HSE06 + one-dimensional multiphonon theory gives Ag on the Si site in zincblende silicon carbide (net spin 3 μB at charge 0 and 2 μB at charge -1) (remark: the spin is unsure; other routes probably dominate; such values missed their lab check badly, and real capture can be far faster) a direct NMP hole capture cross section, 300 K, charge state -1 of 1.9e-22 cm², a direct NMP hole capture cross section, 150 K, charge state -1 of 2e-22 cm², a direct NMP hole capture cross section, 450 K, charge state -1 of 3.8e-22 cm², a direct multiphonon rate coefficient for hole capture at T = 300 K into the defect with initial charge q = -1 of 1.7e-15 cm³/s and a thermal activation energy of σ$_{p}$ near 300 K, hole capture by the defect in charge state -1 of 0.02 eV.